{"formula": "oxygen vacancy (V_O) close to the interface between amorphous Al2O3 and amorphous In3GaZn2O8", "case": "0.4 Å into the a-Al2O3 from interface 1", "xc": "DFT (r2SCAN)", "remark": "one site in one model; one charge is only metastable; a lower structure may be missing; the same calculation in HSE06 missed its lab check", "trap energy E_T − E_V for the +2/0 transition, with respect to the a-In3GaZn2O8 valence band [eV]": 3.06}
{"formula": "an O vacancy with added N near the interface of amorphous HfO2 on amorphous In3GaZn2O8", "case": "0.5 Å into the amorphous In3GaZn2O8 from interface 2", "xc": "HISS", "remark": "one site in one model; includes a wider rearrangement of the stack; the same calculation in HSE06 missed its lab check", "trap energy E_T − E_V for the +3/+2 transition, with respect to the a-In3GaZn2O8 valence band [eV]": 1.47, "trap energy E_T − E_V for the +2/+1 transition, with respect to the a-In3GaZn2O8 valence band [eV]": 1.70}